{"formula": "barium mercury oxide Ba₂HgO₃", "sg": "C2/c", "xc": "PBE", "softest optical mode frequency at q = 0 (negative if unstable) [cm-1]": 30.12}